Calculated properties

With HSE06 hybrid DFT, we obtain for PtMnLaGe2 (I-4m2, tetragonal) (-1% (001) biaxial strain) a net magnetization of 0.00 μB/atom.
With GGA-PBEsol, we obtain for enargite-type copper selenophosphate (-2% (001) biaxial strain) an elastic strain energy of 7.394 meV per atom and a half-trace of the in-plane stress tensor (compression negative) of -2.928 GPa.